Calculated properties

Formula  Space group  Case  Functional  Remark  Formation energy [eV/atom]
TaMo$_2$  Fd$\bar{3}$m, No. 227  -  OFR2  doubtful: it includes the strain energy of another functional's geometry  0.06
CuAg5Sn2Sb2  Pm  -  DFT (PBEsol)  -  0.05
Na5HCl4  R-3m  -  PET-OMat-S+D3(BJ) (machine-learned potential)  -  -1.70
FrICl2  R-3m  -  rVV10  doubtful: it includes the strain energy of another functional's geometry  -1.37
Ge$_7$Sb  R3m, No. 160  -  DFT-LDA  -  0.28
HfZr$_2$STe$_5$  Cm, No. 8  2D sheet, 1 layer  TM  doubtful: it includes the strain energy of another functional's geometry  -0.98
Ta4Mo5  Fmmm  -  SCAN+rVV10  doubtful: it includes the strain energy of another functional's geometry  -0.15
Nb2Mo8CuPtAl4  Cm  -  HSE06 hybrid DFT  doubtful: it includes the strain energy of another functional's geometry  -0.16
NbRuAl2  P4/mmm  -  r2SCAN meta-GGA  -  -0.57
HfRuSb  F-43m  -  TM  doubtful: it includes the strain energy of another functional's geometry  -0.52
CaLa$_4$N$_4$  I4/m, No. 87  -  r²SCAN+SOC  doubtful: it includes the strain energy of another functional's geometry  -1.31
Zr$_3$Hf$_3$Ge$_2$P  P$\bar{6}$2m, No. 189  -  PET-OMAD-S (machine-learned potential)  -  -0.92